Calculated properties

We ran DFT (r2SCAN) on Au8Ga2Ge (gold gallium germanide) (C2/m, no. 12) and found that its quadrupole coupling size (Ge) is 39.4 MHz and its highest NQR line (Ge) is 6.56 MHz.